Computed values

amorphous InGaZnO₄ generated with a cooling rate of 3 K/ps, O atom (bonded to 2 In and 3 Zn; to 2 In and 2 Zn without the defect; 2.48 Å from the defect) at an O vacancy holding one H (charge +1; as H on metal; the missing O was bonded to 1 In, 1 Ga and 2 Zn; nearest metals Zn at 1.7 Å, Zn at 1.8 Å, Ga at 2.1 Å, In at 3.0 Å and Zn at 3.2 Å); HSE06 on r2SCAN geometries (remark: such values missed their lab check; a learned potential made the glass; includes a lasting rearrangement of the glass); quadrupole coupling C_Q of ¹⁷O 1.93 MHz
bcc wolfram, Ga_W center; GGA-PBEsol (remark: this method missed its lab check); isotropic principal value of the elastic dipole (positive if it expands the crystal) -2.6 eV
the gas-phase dissociation IrCl2Br2 → IrCl2Br + Br; PBE0-D3(BJ)//ωB97X-D3(BJ) (remark: not checked against measurements; a ground state's spin is unsure); bond dissociation energy at 0 K 1.81 eV
alpha-aluminum(III) oxide in R3̄c, La_Al center, charge +1, spin 1/2, about C1 symmetry, nucleus: Al with 6 O at 1.78 to 2.22 Å, 2.22 Å from the atom with the most spin; r2SCAN on HSE06 geometries; quadrupole coupling eQVzz/h of ²⁷Al -7.80 MHz; net spin on the atom (in its Voronoi cell) -0.004 electrons
amorphous In-Ga-Zn oxide (In:Ga:Zn = 1:2:1), O atom (bonded to 2 In, 1 Ga and 1 Zn; to 1 In, 1 Ga and 1 Zn without the defect; 2.68 Å from the defect) at an O vacancy holding two H (charge 0; as two H on metals; the missing O was bonded to 3 In; nearest metals In at 2.1 Å, In at 2.1 Å, In at 2.1 Å, Ga at 3.2 Å and Zn at 3.7 Å); LAK on r2SCAN geometries (remark: such values missed their lab check; a learned potential made the glass); quadrupole coupling C_Q of ¹⁷O -1.29 MHz
C on Se's site in free-standing monolayer 2H-WSe2; HSE06 (remark: not checked against measurements); formation energy when neutral (from graphite and solid Se) 3.31 eV
germanium–hydrogen bond cleavage in GeF₃-H by HF under aqueous conditions, 1 M etchant, 3 more waters treated explicitly, associative channel; r2SCAN-D4/SMD//B3LYP-D4 (remark: this method missed its lab check; ωB97M-V's barriers for Ge and SiGe are far above those from measured etch rates); Gibbs energy barrier at 25 °C (largest rise from the reactants or any minimum reached first) 68.5 kJ/mol; log10 of the Eyring rate per bond in s⁻¹ (25 °C, 1 mol/L of etchant) 0.8
gaseous Al(thf)Br3, from the crystal with space group P21, an ordered model of a disordered crystal; rev-vdW-DF2; dipole moment 7.71 D; lowest harmonic wavenumber 28 cm-1; mean Al-Br bond length 2.287 Å; mean Al-O bond length 1.897 Å